Calculated properties

* CdZn2Te3 (P63mc, No. 186), Al dopant on a Zn site (Al(Zn)) (site 1 of 2), 1 out of 12: PBE+D3(BJ) (remark: doubtful) M_tot per cell 0.106 μB, largest atomic spin magnetic moment 0.030 μB
* Ge3Si3N8 (P-6, No. 174), C dopant on a N site (C(N)) (next to 3 Si), 1 out of 16: RPBE+D3 M_tot per cell 0.999 μB, largest atomic spin magnetic moment 0.366 μB
* MnS (R-3m), neutral Mn vacancy, 28-atom cell: DFT (PBEsol) (remark: doubtful: the moment doesn't fit the electron count, so bands are partly filled on this k-mesh) M_tot per cell 4.165 μB, largest atomic spin magnetic moment 4.015 μB
* cubic barium metastannate, neutral Sn vacancy (V(Sn)), 35 atoms per supercell: DFT (PBEsol) M_tot per cell 4 μB, largest atomic spin magnetic moment 0.373 μB
* ScInN2 (P3m1), neutral Sc vacancy (site 2 of 3), 36-atom cell: DFT (r2SCAN) (remark: doubtful: the moment doesn't fit the electron count, so bands are partly filled on this k-mesh) M_tot per cell 2.132 μB, largest atomic spin magnetic moment 0.250 μB
* Bi2Sb2SeTe5, neutral Te-on-Bi antisite defect (Te(Bi)) (next to 1 Se and 5 Te) in a sheet, 20 atoms per supercell: DFT (r2SCAN) (remark: doubtful) M_tot per cell 0.111 μB, largest atomic spin magnetic moment 0.033 μB
* BaFe2S4 (P63, No. 173), Zn dopant on a Fe site (Zn(Fe)), 1 out of 8: DFT (PBEsol) (remark: doubtful) M_tot per cell 4 μB
* Al4TeSeS2 (P3m1, No. 156), Cl dopant on a S site (Cl(S)) (site 1 of 2), 1 out of 8: r²SCAN+rVV10 (remark: doubtful) M_tot per cell 0.125 μB, largest atomic spin magnetic moment 0.006 μB
* beta-titanous chloride (P63/mcm, No. 193), neutral Ti vacancy (V(Ti)), 24 atoms per supercell: r²SCAN+rVV10 M_tot per cell 0.067 μB, largest atomic spin magnetic moment 0.051 μB
* Mo4S3Se4Te (P3m1, No. 156), neutral Mo vacancy (V(Mo)) (site 2 of 4), 48 atoms per supercell: optB88-vdW (remark: doubtful: the moment doesn't fit the electron count, so bands are partly filled on this k-mesh) M_tot per cell 0.521 μB, largest atomic spin magnetic moment 0.085 μB
* monoclinic Li2MnO3, neutral Mn vacancy (V(Mn)), 36 atoms per supercell: PBEsol+U M_tot per cell 0.992 μB, largest atomic spin magnetic moment 2.951 μB
* GaAl6P7 (Cm, No. 8), Ti dopant on an Al site (Ti(Al)) (site 3 of 6), 1 out of 18: DFT (r2SCAN) M_tot per cell 1 μB, largest atomic spin magnetic moment 0.731 μB
* beta-disodium disulfide, P dopant on a S site (P(S)), +1% (0001) epitaxial strain, dopant fraction 1/16: DFT (PBEsol) M_tot per cell 1 μB, largest atomic spin magnetic moment 0.242 μB
* Zn2SSe (R3m, No. 160), Bi dopant on a Zn site (Bi(Zn)) (next to 3 S and 1 Se), 1 out of 14: DFT (LDA) M_tot per cell 1 μB, largest atomic spin magnetic moment 0.501 μB
* NiTeSe (P3m1, No. 156), Fe dopant on a Ni site (Fe(Ni)), 1 out of 9: r²SCAN+rVV10 (remark: doubtful) M_tot per cell 2.548 μB
* In4Te2SeS (P3m1), As substituting for Se, 1 in 4: DFT (LDA) (remark: doubtful) M_tot per cell 0.000 μB, largest atomic spin magnetic moment 0.000 μB
* Li2TaNbO6 (R3, No. 146), neutral Li vacancy (V(Li)) (site 2 of 2), 40 atoms per supercell: DFT (PBEsol) M_tot per cell 0.998 μB, largest atomic spin magnetic moment 0.057 μB
* ZrTi3O8 (P2, No. 3), neutral Ti vacancy (V(Ti)) (site 1 of 3), 24 atoms per supercell: DFT (r2SCAN) M_tot per cell 4 μB, largest atomic spin magnetic moment 0.781 μB
* Hf2ZrTiO8 (I-42m, No. 121), neutral Hf vacancy (V(Hf)), 24 atoms per supercell: DFT (PBE) (remark: doubtful: the moment doesn't fit the electron count, so bands are partly filled on this k-mesh) M_tot per cell 1.311 μB, largest atomic spin magnetic moment 0.268 μB
* HgZn2S2Se (P3m1, No. 156), P dopant on a Se site (P(Se)) (next to 4 Hg), 1 out of 6: DFT (r2SCAN) (remark: doubtful: the moment doesn't fit the electron count, so bands are partly filled on this k-mesh) M_tot per cell 0.556 μB, largest atomic spin magnetic moment 0.072 μB
* SnSi3O8 (C2, No. 5), Al dopant on a Si site (Al(Si)) (site 1 of 2), 1 out of 6: DFT (PBEsol) M_tot per cell 1.001 μB, largest atomic spin magnetic moment 0.134 μB
* Sr2TiNbO6 (P4/mmm, No. 123), Mn dopant on a Ti site (Mn(Ti)), 1 out of 4: hybrid DFT (HSE06) M_tot per cell 3.439 μB, largest atomic spin magnetic moment 4.106 μB
* Ga5AlPAs5 (P3m1), Te substituting for As (site 4 of 5), 20% Te: DFT (PBE) (remark: doubtful) M_tot per cell 0.183 μB, largest atomic spin magnetic moment 0.032 μB
* Ga2S2Te (I41md, No. 109), Hg dopant on a Ga site (Hg(Ga)), 1 out of 12: vdW-DF-C09 (remark: doubtful) M_tot per cell 0.000 μB, largest atomic spin magnetic moment 0.000 μB
* Ga2InN3 (P3m1), neutral N interstitial, 24-atom cell: mBJ M_tot per cell 1 μB, largest atomic spin magnetic moment 0.472 μB
* SnMoS4 (P-6m2), neutral Mo vacancy, 24-atom cell: hybrid DFT (HSE06) (remark: doubtful: the moment doesn't fit the electron count, so bands are partly filled on this k-mesh) M_tot per cell 1.5 μB, largest atomic spin magnetic moment 0.195 μB
* Al2CS (R3m), neutral Al vacancy (3-fold site), 28-atom cell: SCAN M_tot per cell 3 μB, largest atomic spin magnetic moment 0.380 μB
* rock-salt CaTe (Fm-3m), neutral Cu interstitial, 32-atom cell: WC (remark: doubtful) M_tot per cell 0.344 μB, largest atomic spin magnetic moment 0.012 μB
* LiH (Fm-3m), Pb substituting for Li, 1 in 27: LDA (VWN) (remark: doubtful) M_tot per cell 0.001 μB, largest atomic spin magnetic moment 0.000 μB
* Hf3Si3N8 (R3, No. 146), C dopant on a N site (C(N)) (next to 3 Si), 1 out of 16: DFT (PBE) M_tot per cell 1 μB, largest atomic spin magnetic moment 0.827 μB
* zinc-blende GaP (F-43m), neutral H interstitial, 32-atom cell: PBE+D3(BJ) M_tot per cell 0.926 μB, largest atomic spin magnetic moment 0.228 μB
* GaAlAs2 (P3m1), neutral As vacancy (site 4 of 6), 48-atom cell: DFT (r2SCAN) (remark: doubtful) M_tot per cell 0.936 μB